Calculated properties

HfO₂:Ti,Sc with a 3-fold VO beside both dopants (Δμ(O) = −3 eV) by r2SCAN (Freysoldt) (remark: Fermi level 2 eV below the conduction edge) -> energy cost of forming the defect 1.85 eV